Computed values

According to DFT-r2SCAN, an O atom (bonded to 3 In and 1 Ga at 1.94 to 2.24 Å) in a-InGaZnO₄ (low density, 4.75 g/cc) (defect-free, quenched sample 5) (remark: such values missed their lab check; a learned potential made the glass; the sign means little, as η is near 1) has a C_Q (e²qQ/h) of ¹⁷O of 2.33 MHz and an EFG asymmetry parameter η of 0.90.